{"compound": "Zn2SSe", "space_group": "F-43m, cubic", "method": "PET-OMAD-S (machine-learned potential)", "total-energy difference E − E(ordered R3m) [meV atom⁻¹]": -0.013}
{"compound": "Ga2AsSb", "space_group": "Ima2, orthorhombic", "method": "revPBE+D3(BJ)", "remark": "doubtful: it includes the strain energy of another functional's geometry", "total-energy difference E − E(ordered R3m) [meV atom⁻¹]": -2.478}
{"compound": "Cs2CdSeSO6", "space_group": "R-3m, rhombohedral", "system": "R-3m chemical order, 0% hetero-pairs", "method": "r2SCAN", "total-energy difference E − E(ordered R3m) [meV atom⁻¹]": 2.150}
{"compound": "Sc4In3N7", "space_group": "R-3m, rhombohedral", "system": "R-3m chemical order, 43% hetero-pairs", "method": "r2SCAN", "remark": "doubtful: it includes the strain energy of another functional's geometry", "total-energy difference E − E(ordered R3m) [meV atom⁻¹]": 8.964}